First-principles data

With r²SCAN+rVV10, we obtain for W(NtBu)2(NMe2)2 adsorbed on Ge(100)-(2×1), with one OH and one H on each dimer, and every OH on the same side of the row (coverage 0.39 per nm², intact) a shortest hydrogen bond (O-H···N, from the surface's H to the acceptor) of 1.85 Å, a largest change in W-N bond length on adsorption of 0.038 Å and a largest change in C-N bond length on adsorption of 0.013 Å.

Calculations on SiMe3Cl adsorbed on GaN(10-10), with one F on each top Ga and one H on each top N (molecular adsorption, coverage 1.01 nm⁻²) with r²SCAN+rVV10 (remark: at best metastable, as a reacted form is lower in r2SCAN+rVV10) yield a shortest hydrogen bond (N-H···Cl, from the surface's H to the acceptor) of 2.60 Å and a largest change in Si-Cl bond length on adsorption of 0.025 Å.